Computed values

With r2SCAN+rVV10 shifted to the HSE06 gap, we obtain for Ba2CaSb2 [Ibam] a static refractive index n(0) of 2.81, an electronic part of the relative permittivity (ε_el) of 7.89, an optical constant n at 589 nm of 3.46, a double refraction at long wavelengths of 0.099, a Δn(589 nm) of 0.423 and a direct absorption onset at α = 1 μm⁻¹ of 1.24 eV.

Calculations on FrRbSb3 [Fmmm] with r2SCAN+rVV10 shifted to the HSE06 gap yield a static refractive index n(0) of 3.37, an electronic part of the relative permittivity (ε_el) of 11.3, an optical constant n at 589 nm of 2.84, a double refraction at long wavelengths of 1.794, a Δn(589 nm) of 1.159 and a direct absorption onset at α = 1 μm⁻¹ of 0.38 eV.

Calculations on VBi2Na3Se6 [C2/m, No. 12] with r2SCAN+rVV10 shifted to the HSE06 gap yield a static refractive index n(0) of 3.00, an electronic part of the relative permittivity (ε_el) of 8.97, an optical constant n at 589 nm of 2.77, a double refraction at long wavelengths of 0.721, a Δn(589 nm) of 0.800 and a direct absorption onset at α = 1 μm⁻¹ of 1.46 eV.

Calculations on ScGdCCl2 [P3m1, No. 156] with r2SCAN+rVV10 shifted to the HSE06 gap yield a static refractive index n(0) of 2.63, an electronic part of the relative permittivity (ε_el) of 6.90, an optical constant n at 589 nm of 2.88, a double refraction at long wavelengths of 0.345, a Δn(589 nm) of 0.293 and a direct absorption onset at α = 1 μm⁻¹ of 1.56 eV.

With r2SCAN+rVV10 shifted to the HSE06 gap, we obtain for PuCsCl5 [C2/c, No. 15] a static refractive index n(0) of 1.80, an electronic part of the relative permittivity (ε_el) of 3.25, an optical constant n at 589 nm of 1.86, a double refraction at long wavelengths of 0.098, a Δn(589 nm) of 0.100 and a direct absorption onset at α = 1 μm⁻¹ of 2.69 eV.

Calculations on VCoMg14O16 [Pmmm, No. 47] with r2SCAN+U shifted to the HSE06 gap yield a static refractive index n(0) of 1.76, an electronic part of the relative permittivity (ε_el) of 3.08, an optical constant n at 589 nm of 1.82, a double refraction at long wavelengths of 0.058, a Δn(589 nm) of 0.183 and a direct absorption onset at α = 1 μm⁻¹ of 2.47 eV.

With r2SCAN+rVV10 shifted to the HSE06 gap, we obtain for C4H10N2S [P21/c, No. 14] a static refractive index n(0) of 1.71, an electronic part of the relative permittivity (ε_el) of 2.93, an optical constant n at 589 nm of 1.74, a double refraction at long wavelengths of 0.124, a Δn(589 nm) of 0.135 and a reciprocal dispersive power of 31.

Calculations on BaCo3O6 [C2/m] with r2SCAN+U shifted to the HSE06 gap yield a static refractive index n(0) of 2.29, an electronic part of the relative permittivity (ε_el) of 5.25, an optical constant n at 589 nm of 2.47, a double refraction at long wavelengths of 0.285, a Δn(589 nm) of 0.385 and a reciprocal dispersive power of 7.0.